DFT results

rhombohedral Mg2SbBr4 in R-3m; vdW-DF3-opt2; crystal density: 4.13 g/cm3; ΔE vs. competing phases: 29 meV/atom
CaAgAsO4 in Cmcm; r²SCAN; crystal density: 4.91 g/cm3; ΔE vs. competing phases: -5 meV/atom; crystal binding energy relative to isolated atoms: 4.58 eV atom⁻¹
Hf3Ti3BTe2 in P-62m; r²SCAN; crystal density: 9.68 g/cm3; ΔE vs. competing phases: 69 meV/atom; crystal binding energy relative to isolated atoms: 5.40 eV atom⁻¹; total density of states (TDOS) at E_F: 0.87 per eV per atom
orthorhombic CaSnN2 in Pna21; r²SCAN+rVV10; crystal density: 4.76 g/cm3; ΔE vs. competing phases: 59 meV/atom; crystal binding energy relative to isolated atoms: 4.46 eV atom⁻¹